Computed values

When an N vacancy with added O near the interface of SiO2 on Si3N4 (model 2) (within non-crystalline Si₃N₄, 0.0 Å from interface no. 1) is calculated with HISS (remark: one site in one model; the same calculation in HSE06 missed its lab check), the (+1/0) charge transition level above the a-Si₃N₄ VBM is 2.50 eV and the (0/-1) charge transition level above the a-Si₃N₄ VBM is 3.52 eV.